Simulation summary

cubic KLiO4Se in #216
functional: HSE
theoretical smallest direct gap: 5.839 eV